Computed values

crystal & symmetry & system & functional & remark & result \\
\hline
ZnBeSe₂ & I-42d & Be self-interstitial (Beᵢ) & r²SCAN with HSE06 band edges & further charges may be stable & FWHM at room temperature of the luminescence from hole capture by a centre of charge 0 0.52 eV \\
La2Ti2O7 & P21 & (001) surface, ending in O over O, La, O, O and La, from the bulk band edges & HSE & - & ionization potential (IP) 7.53 eV \\
MnCoGa₂ & P4/mmm & (100) slab, outermost layer Co (out of MnCo), subsurface 2 Ga and, on the other side, outermost layer Mn (out of MnCo), subsurface 2 Ga & r²SCAN & - & average surface energy 1.71 J/m2; average isotropic surface stress (positive = tensile) 0.8 N/m \\
MgCoP₄O₁₂ & C2/c & (001) slab, outermost layer O, subsurface O and O, from the bulk band edges & r²SCAN+U & - & ionization potential (IP) 8.67 eV \\